Calculated properties

Ta2Si3C2Ge3 (R3m) / r2SCAN meta-GGA / formation energy: 0.4 eV per atom
rhombohedral In4 Ir3 (R-3m, #166) / PET-OMat-S (machine-learned potential) / formation energy: -0.1 eV per atom
tetragonal Ru1 Ta8 (I4/mmm, #139) / DFT (PBEsol) / formation energy: -0.1 eV per atom
triclinic Ba1 Ge1 K2 S1 Se3 (P1, #1) / LAK (remark: doubtful: it includes the strain energy of another functional's geometry) / formation energy: -1.4 eV per atom
monoclinic Au1 Cu3 Zn1 (C2/c, #15) / PET-OMat-S (machine-learned potential) / formation energy: -0.1 eV per atom
orthorhombic Fe1 Ir2 V1 (Pmmm, #47) / TM / formation energy: -0.3 eV per atom
orthorhombic Nb2 Ta3 W3 (Immm, #71) / HSE06 hybrid DFT / formation energy: -0.1 eV per atom
orthorhombic Cr1 Ni6 W1 (Pmm2, #25) / PET-OMat-S (machine-learned potential) / formation energy: -0.1 eV per atom